First-principles data

With r2SCAN, we obtain for BaMg2Te3 in Cmcm a density of 4.87 g/cm³ and a cohesive energy of 3.40 eV/atom.
Calculations on Sc2Hg9Ge4F24 in #147 with r2SCAN+D4 yield a density of 7.27 g/cm³, an energy above competing phases of 12 meV/atom and a states at Fermi level of 0.06 per eV per atom.
With r2SCAN+rVV10, we obtain for magnesium cyanamide in #166 a density of 2.48 g/cm³ and a cohesive energy of 5.57 eV/atom.
With r2SCAN+rVV10, we obtain for CoTe5 in P-3m1 a density of 7.11 g/cm³, an energy above competing phases of 106 meV/atom, a cohesive energy of 2.91 eV/atom and a states at Fermi level of 0.33 per eV per atom.
With r2SCAN, we obtain for Ge3P4 in #121 a density of 3.93 g/cm³, an energy above competing phases of 47 meV/atom and a cohesive energy of 3.57 eV/atom.
Calculations on TiWO5 in P4/n with r2SCAN+U yield a density of 5.58 g/cm³ and an energy above competing phases of 65 meV/atom.
Calculations on AlLa3O6 in #36 with r2SCAN yield a density of 5.76 g/cm³, an energy above competing phases of 23 meV/atom and a cohesive energy of 6.87 eV/atom.
Calculations on Mg4B6O13 in #217 with r2SCAN yield a density of 2.94 g/cm³, an energy above competing phases of 19 meV/atom and a cohesive energy of 6.29 eV/atom.
With r2SCAN, we obtain for Al4Ga2S9 in #36 a density of 2.10 g/cm³, an energy above competing phases of 20 meV/atom and a cohesive energy of 4.19 eV/atom.
Calculations on Tc3N in P-6m2 with r2SCAN yield a density of 10.68 g/cm³, a cohesive energy of 5.96 eV/atom and a states at Fermi level of 0.563 per eV per atom.
With r2SCAN, we obtain for Sc3TcC4 in Immm a density of 5.01 g/cm³, an energy above competing phases of 28 meV/atom, a cohesive energy of 6.67 eV/atom and a states at Fermi level of 0.24 per eV per atom.
Calculations on CdZnBr4 in I41cd with r2SCAN+rVV10 yield a density of 4.50 g/cm³, an energy above competing phases of 47 meV/atom and a cohesive energy of 2.47 eV/atom.
With r2SCAN, we obtain for strontium gallate in #5 a density of 4.74 g/cm³, an energy above competing phases of 25 meV/atom and a cohesive energy of 5.09 eV/atom.
Calculations on Ti2ScN3 in #71 with PBEsol yield a density of 5.15 g/cm³, an energy above competing phases of 16 meV/atom and a states at Fermi level of 0.33 per eV per atom.
Calculations on Zn2Ta in #227 with r2SCAN+rVV10 yield a density of 12.00 g/cm³, an energy above competing phases of -38 meV/atom, a cohesive energy of 4.07 eV/atom and a states at Fermi level of 0.37 per eV per atom.
With r2SCAN, we obtain for Al3Be17Co4 in #215 a density of 3.80 g/cm³, an energy above competing phases of 5 meV/atom, a cohesive energy of 4.21 eV/atom and a states at Fermi level of 0.18 per eV per atom.
With r2SCAN+rVV10, we obtain for ordered K1.5Na0.5MgSiO4 in #29 a density of 2.78 g/cm³, an energy above competing phases of 17 meV/atom and a cohesive energy of 5.19 eV/atom.
With LDA, we obtain for MgSc3C in #221 a density of 3.08 g/cm³, an energy above competing phases of -14 meV/atom and a states at Fermi level of 1.54 per eV per atom.
With r2SCAN, we obtain for Zn2CoO3 in Imm2 a density of 5.59 g/cm³, an energy above competing phases of 54 meV/atom and a cohesive energy of 4.14 eV/atom.
With r2SCAN, we obtain for GeSi4Se4S2 in I-4m2 a density of 3.20 g/cm³, an energy above competing phases of 50 meV/atom and a cohesive energy of 3.95 eV/atom.
With r2SCAN+rVV10, we obtain for Au2Pd7Y3 in #10 a density of 11.26 g/cm³, an energy above competing phases of -7 meV/atom, a cohesive energy of 5.22 eV/atom and a states at Fermi level of 0.13 per eV per atom.
Calculations on Fe2BaOS2 in #59 with r2SCAN yield a density of 4.48 g/cm³, an energy above competing phases of 16 meV/atom and a cohesive energy of 4.85 eV/atom.
Experiment gives Ta2N (P63/mmc) a cohesive energy of 7.98 eV per atom (atomization enthalpy at 298 K, thermochemical cycle). Experiment gives Ta2N (hexagonal, P63/mmc) a density of 15.86 g/cm³ (theoretical density). Calculations on hexagonal ditantalum nitride in #162 with r2SCAN yield a density of 15.67 g/cm³, an energy above competing phases of -108 meV/atom, a cohesive energy of 7.94 eV/atom and a states at Fermi level of 0.29 per eV per atom.
Calculations on La5Ge3N in P63/mcm with r2SCAN yield a density of 6.41 g/cm³, an energy above competing phases of 28 meV/atom, a cohesive energy of 5.08 eV/atom and a states at Fermi level of 0.12 per eV per atom.
Calculations on TlBiZr2Se6 in R-3 with r2SCAN yield a density of 5.31 g/cm³, an energy above competing phases of 20 meV/atom and a cohesive energy of 4.22 eV/atom.
Calculations on double perovskite Cs2AgGaBr6 in Fm-3m with r2SCAN+rVV10 yield a density of 4.96 g/cm³, an energy above competing phases of 40 meV/atom and a cohesive energy of 2.98 eV/atom.
Calculations on RuMn7O16 in #65 with r2SCAN+U yield a density of 5.44 g/cm³, an energy above competing phases of 9 meV/atom and a states at Fermi level of 0.06 per eV per atom.
Calculations on ZrYB4 in #191 with r2SCAN yield a density of 5.55 g/cm³, an energy above competing phases of -6 meV/atom, a cohesive energy of 6.61 eV/atom and a states at Fermi level of 0.23 per eV per atom.
Calculations on Co2Mn7N9 in C2/m with r2SCAN yield a density of 6.56 g/cm³, an energy above competing phases of 45 meV/atom, a cohesive energy of 4.59 eV/atom and a states at Fermi level of 0.23 per eV per atom.
With r2SCAN+U, we obtain for Nb3Ti3Fe2Ba7KO24 in #160 a density of 6.05 g/cm³ and an energy above competing phases of 7 meV/atom.
With r2SCAN, we obtain for TiLa2BaO6 in #7 a density of 6.17 g/cm³, an energy above competing phases of 85 meV/atom and a cohesive energy of 6.62 eV/atom.
Measurements on Sc2S3 (Fddd) find a cohesive energy of 5.71 eV per atom (heats of formation). Measurements on Sc2S3 (orthorhombic, Fddd) find a density of 2.91 g/cm³ (298 K). Calculations on Sc2S3 in C2/m with r2SCAN yield a density of 2.85 g/cm³, an energy above competing phases of 80 meV/atom and a cohesive energy of 5.50 eV/atom.